HSE gives In5AlAs4P2 (P1) an avg. distance from P to its 4 NNs of 2.541 Å. GGA-PBEsol gives Sb substituting for Zn (site 2 of 2) in 4H-ZnS (P63mc) (6.25% Sb) a total spin magnetic moment of the cell of 0.940 μB and a largest local spin magnetic moment μ_spin of 0.224 μB.